According to r2SCAN+rVV10, a supported Ag_5 cluster on a single layer of MoSe2 (most stable three-dimensional or standing geometry) (remark: the program warned about an electronic state) has a minimum intra-cluster Ag-Ag bond length of 2.67 Å, a distance to the nearest surface Se atom of 2.67 Å, a Bader charge transfer from the cluster to the support (positive when the cluster loses electrons) of 0.36 e, a sum of the Hirshfeld spin moments of the cluster atoms of 0.5 μ_B and an adhesion energy of the cluster to the support, without cluster relaxation energy (positive = attractive) of 2.30 eV.